Simulation summary

a mean-field microkinetic model on rev-vdW-DF2 (worse than guessing on published processes) gives thermal atomic layer deposition of rhodium from [Rh(acac)(cod)] and O2 on the Rh(111) surface (doses: 10 Pa for 2 s then 100 Pa for 10 s, with 5 s purges, acac: acetylacetonate, cod: 1,5-cyclooctadiene) (remark: this model missed its lab check; the model has no sink for the precursor's carbon, so any that stays limits growth; no growth of Rh, with solid C favoured; that may be false, as this functional puts deposition too far uphill) a net per-cycle Rh growth at 100 °C of 0.00 atoms/nm².